Computed values

## Cl-decorated O vacancy near the interface of amorphous La2O3 on amorphous SiO2, 0.5 angstroms inside the La2O3 (amorphous) from interface 1
HISS results
remark: one site in one model; not checked against measurements
energy change on passivation, atoms exchanged with Cl2 molecules, Fermi level at midgap of amorphous La2O3 (negative if exothermic): -2.77 eV
reaction energy for passivating the defect with HCl and liberating 1/2 H2, Fermi level at the middle of the amorphous La2O3 band gap (exothermic negative): -1.75 eV

## Si dangling bond (backed by three C) with added Cl near the interface of nitrided SiO2 on the polar faces of 4H-SiC, 0.7 Å into the 4H-SiC from interface 1 (4H-SiC Si face (0001), SiO2 nitrided)
HISS results
remark: one site in one model; the site was built around H, so may be tight; a lower structure may be missing; not checked against measurements
passivation reaction energy referenced to Cl2 molecules, with the Fermi level at midgap of 4H-SiC (negative = exothermic): -3.02 eV
passivation reaction energy (negative if exothermic) from HCl, releasing 1/2 H2, Fermi level at mid-gap of 4H-SiC: -2.00 eV

## an N dangling bond (backed by two Si) with added Cl near the interface of nitrided SiO2 on Si(001), 2.0 Å into the amorphous SiO2 from interface 2
HISS results
remark: one site in one model; the site was built around H, so may be tight; a lower structure may be missing; not checked against measurements
passivation energy relative to Cl2 molecules (negative if exothermic) with the Fermi level at Si midgap: 0.48 eV
passivation reaction energy ΔEr (products minus reactants, HCl source, 1/2 H2 by-product, EF at mid-gap of Si): 1.50 eV